{"formula": "Si", "case": "Al at a substitutional site paired with a C interstitial defect, charge -1, Cs symmetry, local vibrational mode: the 3rd highest of 3, mostly of atoms other than the defect's C", "xc": "RPBE at r2SCAN's lattice", "harmonic vibrational frequency (64-site supercell, single k-point) [1/cm]": 530}
{"formula": "low-cristobalite SiO2(101) (single-silanol coverage: 4.9 nm⁻²)", "case": "loss peak (mostly the O-H stretch of OH bonded to Si) in the infrared difference spectrum (after less before, reacting groups only, field normal to the surface, 20 cm-1 line width) of the step O-H* + Si(nPr)Cl3 → O-SiCl3* + C3H8, 1.6 nm² cell", "xc": "r2SCAN+rVV10", "remark": "such values missed their lab check in r2SCAN+rVV10; the product may have lower forms", "ω_harm [1/cm]": 3777}